Simulation summary

monoclinic Ti2Ta2Nb2C3 (space group C2/m), uniaxial [100] strain of +1.5%, laterally clamped
functional: GGA-PBEsol
DOS near EF (about ±0.2 eV): 0.516 states/eV per atom
energy difference ΔE with respect to the unstrained lattice: 2.735 meV atom⁻¹
axial stress under uniaxial loading (tensile positive): 4.814 GPa

orthorhombic Ni3Cu3Ga2 (space group Pmmm), biaxially strained by -1.5% in the (010) plane
functional: HSE06
DOS near EF (about ±0.2 eV): 0.187 states/eV per atom

monoclinic Mo2ReS4Se2 (space group Cm), P = 1 GPa
functional: LDA
DOS near EF (about ±0.2 eV): 0.563 states/eV per atom

ZnSnBi2 (space group Pmmn), +2% uniaxial strain along [001]
functional: MGGAC
DOS near EF (about ±0.2 eV): 0.450 states/eV per atom

Sb3Te4 (space group R-3m), at 4.5 GPa
functional: mBEEF
DOS near EF (about ±0.2 eV): 0.463 states/eV per atom

FeMnPtPd2Ni3 (space group Pm), at 3 GPa
functional: r²SCAN
DOS near EF (about ±0.2 eV): 0.723 states/eV per atom
spin polarisation near the Fermi level: -58.93 %
highest spin magnetic moment among all atomic sites: 3.751 μB

trigonal Pt3Zn2Sn (space group P-3m1)
functional: r²SCAN
DOS near EF (about ±0.2 eV): 0.384 states/eV per atom

rhombohedral Ru4NbC3N2 (space group R-3m), at the lattice parameters of Ti4NbC3N2
functional: r²SCAN
DOS near EF (about ±0.2 eV): 0.639 states/eV per atom

TiB (space group Pnma)
functional: GGA-PBEsol
DOS near EF (about ±0.2 eV): 0.498 states/eV per atom

monoclinic Hf2TaS5Te (space group Cm)
functional: rev-vdW-DF2
DOS near EF (about ±0.2 eV): 0.345 states/eV per atom

HfTaS2Se2 (space group P-3m1)
functional: rVV10
DOS near EF (about ±0.2 eV): 0.432 states/eV per atom
GH: 26.45 GPa
Young's modulus (Voigt–Reuss–Hill average): 65.28 GPa
second-order elastic constant C11: 130.1 GPa
second-order elastic constant C12: 27.57 GPa
second-order elastic constant C13: 12.25 GPa

TiNb6Ge (space group Amm2)
functional: r²SCAN
DOS near EF (about ±0.2 eV): 1.027 states/eV per atom

infinite-layer GdNiO2
functional: AM05+U
DOS near EF (about ±0.2 eV): 0.314 states/eV per atom
Fermi-surface average of vF: 4.955 10⁵ m/s
spin polarisation near the Fermi level: 11.87 %
highest spin magnetic moment among all atomic sites: 6.888 μB

RbAuF4 (space group P4/mmm), on the lattice of CsAuF4
functional: optB88-vdW
DOS near EF (about ±0.2 eV): 0.162 states/eV per atom

tetragonal MnSiAl2 (space group I4/mmm)
functional: LDA
DOS near EF (about ±0.2 eV): 0.942 states/eV per atom
Fermi-surface average of vF: 2.778 10⁵ m/s
spin polarisation near the Fermi level: -37.48 %
highest spin magnetic moment among all atomic sites: 1.398 μB

orthorhombic FePtB2 (space group Amm2), at the lattice parameters of FeCoB2
functional: GGA-PBEsol
DOS near EF (about ±0.2 eV): 0.453 states/eV per atom
Fermi-surface average of vF: 3.207 10⁵ m/s
spin polarisation near the Fermi level: -19.25 %
highest spin magnetic moment among all atomic sites: 0.578 μB

orthorhombic NbCu2Al6 (space group Fmmm)
functional: r²SCAN
DOS near EF (about ±0.2 eV): 0.343 states/eV per atom

hexagonal Cd2Cu2PAs (space group P-6m2), at the lattice parameters of Ca2Cu2PAs
functional: GGA-PBEsol
DOS near EF (about ±0.2 eV): 0.307 states/eV per atom

cubic Ir7In (space group Fm-3m)
functional: N12-SX
remark: doubtful
DOS near EF (about ±0.2 eV): 0.657 states/eV per atom

tetragonal Fe2CoGe (space group P4/mmm)
functional: PBEsol+SOC
DOS near EF (about ±0.2 eV): 0.877 states/eV per atom
highest spin magnetic moment among all atomic sites: 2.211 μB
maximum absolute local orbital moment: 0.052 μB

trigonal MgPd3Cu2 (space group P-3m1), +4.5% (10-10) biaxial strain, out-of-plane dimension fixed
functional: r²SCAN
DOS near EF (about ±0.2 eV): 0.212 states/eV per atom
energy difference ΔE with respect to the unstrained lattice: 51.21 meV atom⁻¹
avg. in-plane stress (+ = tension): 11.72 GPa

Ba2PtCu (space group R3m), -2.25% biaxial strain in the (0001) plane, other dimensions held
functional: LDA
DOS near EF (about ±0.2 eV): 0.986 states/eV per atom
Fermi-surface average of vF: 2.688 10⁵ m/s
energy difference ΔE with respect to the unstrained lattice: 9.501 meV atom⁻¹
avg. in-plane stress (+ = tension): -2.065 GPa

orthorhombic ZrTiCu (space group Cmmm)
functional: GGA-PBEsol
DOS near EF (about ±0.2 eV): 0.640 states/eV per atom
GH: 51.80 GPa
Young's modulus (Voigt–Reuss–Hill average): 136.5 GPa
VRH Poisson's ratio: 0.318
polycrystalline longitudinal elastic wave velocity vl: 5.391 km/s
speed of sound (shear waves, polycrystal): 2.788 km/s

cubic Ba2IrPtS6 (space group Fm-3m)
functional: HSE06
remark: doubtful
DOS near EF (about ±0.2 eV): 0.846 states/eV per atom